Computed values

HSE predicts that hexagonal HfS2 in P63/mmc has a minimum vertical separation between the two lowest conduction bands near the CBM (HSE06, up to 5 eV) of 0.25 eV and a limited electron density-of-states effective mass (HSE06) of 3.33 m_0.
HSE gives orthorhombic TiSnS3 in Pnma (carriers: electrons) a minimum vertical separation between the two lowest conduction bands near the CBM (HSE06, up to 5 eV) of 0.00 eV and a limited electron density-of-states effective mass (HSE06) of 1.85 m_0.
HSE gives tetragonal CdZn2BeTe4 in P-4m2 (carriers: both) a minimum vertical separation between the two lowest conduction bands near the CBM (HSE06, up to 5 eV) of 0.23 eV, a hole mass mh along the lowest-mass direction with the HSE06 hybrid functional of 0.36 m_0, a largest eigenvalue of the HSE06 hole effective mass tensor of 0.58 m_0, an assured DOS mass md* for holes from HSE06 of 0.35 m_0, a valence band complexity factor Nv*K* from HSE06 of 0.8 and an assured hole complexity factor calculated with the HSE06 hybrid functional of 0.8.
HSE predicts that DyAgSe2 in I41md (remark: without spin-orbit coupling) has a minimum vertical separation between the two lowest conduction bands near the CBM (HSE06, up to 5 eV) of 0.11 eV.
HSE predicts that monoclinic ScSe2 in C2/m has a minimum vertical separation between the two lowest conduction bands near the CBM (HSE06, up to 5 eV) of 0.69 eV and a limited electron density-of-states effective mass (HSE06) of 0.83 m_0.
HSE gives orthorhombic GeICl in Pnma (carriers: electrons) a minimum vertical separation between the two lowest conduction bands near the CBM (HSE06, up to 5 eV) of 0.00 eV and a limited electron density-of-states effective mass (HSE06) of 1.17 m_0.
HSE gives trigonal CdIn3AsSe4 in P3m1 a minimum vertical separation between the two lowest conduction bands near the CBM (HSE06, up to 5 eV) of 1.25 eV.
HSE predicts that GaSiTe in R-3m has a minimum vertical separation between the two lowest conduction bands near the CBM (HSE06, up to 5 eV) of 0.12 eV and a limited electron density-of-states effective mass (HSE06) of 1.58 m_0.
HSE gives trigonal ZnAlAsSe in P3m1 a minimum vertical separation between the two lowest conduction bands near the CBM (HSE06, up to 5 eV) of 0.67 eV.
HSE predicts that monoclinic ZrSe2S in P21/m (carriers: both) has a minimum vertical separation between the two lowest conduction bands near the CBM (HSE06, up to 5 eV) of 0.16 eV, a hole mass mh along the lowest-mass direction with the HSE06 hybrid functional of 0.53 m_0, a largest eigenvalue of the HSE06 hole effective mass tensor of 5.97 m_0, an assured DOS mass md* for holes from HSE06 of 3.05 m_0, a valence band complexity factor Nv*K* from HSE06 of 4.2 and an assured hole complexity factor calculated with the HSE06 hybrid functional of 4.0.
HSE predicts that LiBiSe2 in Fd-3m has a minimum vertical separation between the two lowest conduction bands near the CBM (HSE06, up to 5 eV) of 0.48 eV.
HSE predicts that Zn2SiO4 phase II has a minimum vertical separation between the two lowest conduction bands near the CBM (HSE06, up to 5 eV) of 3.83 eV.